SiH3 on the Si-terminated (111) surface of NiSi2 precovered with 15.6 Ni/nm², 1.15 nm² surface supercell by rev-vdW-DF2 -> total net Bader charge summed over the adsorbate atoms 0.09 e, change in work function due to adsorption -0.13 eV, upper end of the adsorbate's harmonic vibrational spectrum 1586 cm⁻¹